With DFT-r2SCAN, we obtain for Co₂CaB₆ (space group Immm) a Ca 3d projected DOS at the Fermi level (states/eV per Ca atom) of 0.060, a Co 3d projected DOS at the Fermi level (states/eV per Co atom) of 0.49 and a B 2p projected DOS at the Fermi level (states/eV per B atom) of 0.11.